First-principles data

Compound	Space group	Theory	Enthalpy of formation [eV atom⁻¹]
tetragonal PtAl6	No. 123	r2SCAN+rVV10	-0.32
CaTm2S4	Pnma	r2SCAN	-2.43